DFT results

When the reaction AcOH → OAc* + H* (by O-H scission, opening one of the surface's Si-O bonds; AcOH = acetic acid) on non-crystalline SiO2 with 4.1 surface OH groups per square nanometer (1.45 nm² cell) is calculated with r²SCAN+rVV10 (remark: one patch of a glass that a learned potential made; the slab has a lower form), the length of the H-O bond created by the reaction, measured in the product is 0.97 Å and the length of the O-Si bond created by the reaction, measured in the product is 1.65 Å.

When the reaction AcOH → OAc* + H* (by O-H scission; AcOH = acetic acid) on non-crystalline TiO2 with 4.1 surface OH groups per square nanometer (1.46 nm² cell) is calculated with r²SCAN+rVV10 (remark: one patch of a glass that a learned potential made), the length of the H-O bond created by the reaction, measured in the product is 0.98 Å and the length of the O-Ti bond created by the reaction, measured in the product is 2.16 Å.

When the reaction N-H* + RuO4 → N-RuO3(OH)* on amorphous Si3N4 with 4.3 F and 4.3 NH per nm² (1.16 nm² cell) is calculated with r²SCAN+rVV10 (remark: a structure isn't fully relaxed; its edge-sharing tetrahedra may be unusually reactive; one patch of a glass that a learned potential made; the slab has a lower form), the length of the H-O bond created by the reaction, measured in the product is 0.97 Å and the length of the Ru-N bond created by the reaction, measured in the product is 1.99 Å.